Computed values

HSE06 run on β-silicon nitride, P replacing Si finished: distance from the P atom to its nearest neighbour, N (charge -5) = 1.86 Å, displacement of the P atom from the lattice site (charge -5) = 2.41 Å